Simulation summary

With learned potential, on a structure that it relaxed and DFT didn't, we obtain for the Fe2O3(100) surface in C2 a MLIP adsorption energy of O (MLIP-relaxed structure, no DFT relaxation) of 2.82 eV, an E_ads of OH (MLIP energy and geometry, no DFT relaxation) of 0.57 eV and an E_ads of OOH (MLIP energy and geometry, no DFT relaxation) of 4.00 eV.

With learned potential, on a structure that it relaxed and DFT didn't, we obtain for the Pt5SiTl(001) surface in P4/mmm a MLIP adsorption energy of O (MLIP-relaxed structure, no DFT relaxation) of 2.09 eV.

Calculations on the AsNa(100) surface in P21/c with learned potential, on a structure that it relaxed and DFT didn't yield a MLIP adsorption energy of O (MLIP-relaxed structure, no DFT relaxation) of 0.12 eV, an E_ads of OH (MLIP energy and geometry, no DFT relaxation) of 0.42 eV and an O adsorption energy minus OH adsorption energy from a machine-learned potential (geometry optimised with that potential, not DFT) of -0.30 eV.